Calculations on cubic Ta-In-Sn compound Ta6InSn [Pm-3] with HSE06 (remark: doubtful: it includes the strain energy of another functional's geometry) yield a mixing enthalpy with respect to Pm-3n Ta3Sn and Pm-3n Ta3In of 2.032 meV/atom.